First-principles data

Si2GeC (P-4m2) | GFN1-xTB (tight binding) | density of states within about 0.4 eV of the Fermi energy: 0.112 states/eV per atom
tetragonal Co<sub>2</sub>NiS<sub>4</sub> (I4<sub>1</sub>/amd, #141) | LDA | density of states within about 0.4 eV of the Fermi energy: 0.500 states/eV per atom
orthorhombic WNb<sub>2</sub>CN<sub>2</sub> (Amm2, #38) | AM05 | density of states within about 0.4 eV of the Fermi energy: 0.176 states/eV per atom
triclinic WVLi<sub>2</sub>O<sub>4</sub> (P-1, #2) | PBEsol | density of states within about 0.4 eV of the Fermi energy: 0.353 states/eV per atom